Calculated properties

optB88-vdW//r²SCAN+rVV10 run on amorphous Al2O3 with 7.2 OH per nm², bis(ethylbenzene)molybdenum adsorbed on a full inhibitor layer of butylphosphonic acid (bound by BuPO3H2 + OH* → PC4H10O3* + H2O; 5.4 per nm²), less one molecule per cell,, 1.11 nm² cell (remark: not checked against measurements; crowded by its periodic images; one patch of a glass that a learned potential made; the reference layer relaxed to a lower form; the slab has a lower form) finished: molecular adsorption energy (negative if bound) = -1.28 eV
ωB97M-V//r²SCAN+rVV10 run on a-SiO2 with a surface OH coverage of 4.1 per nm², HfCl4 adsorbed on a full inhibitor layer of butanoic acid (bound by nPrCOOH + OH* → C4H7O2* + H2O; 3.4 per nm²), less one molecule per cell,, in-plane cell area 1.45 nm² (remark: not checked against measurements; one patch of a glass that a learned potential made; the slab has a lower form) finished: molecular adsorption energy (negative if bound) = -1.98 eV
rev-vdW-DF2//r²SCAN+rVV10 run on clean (111) facet of Cu, tetrakis(ethylmethylamido)hafnium adsorbed on a full inhibitor layer of butanethiol (bound by BuSH → C4H9S* + ½ H2; 6.1 per nm²), less one molecule per cell,, in-plane cell area 1.48 nm² (remark: not checked against measurements) finished: molecular adsorption energy (negative if bound) = -0.58 eV
r²SCAN+rVV10 run on amorphous Si3N4 with 4.3 NH2 and 4.3 NH per nm², Si3H8 adsorbed, 1.16 nm² cell (remark: not checked against measurements; one patch of a glass that a learned potential made; the slab has a lower form) finished: molecular adsorption energy (negative if bound) = -0.60 eV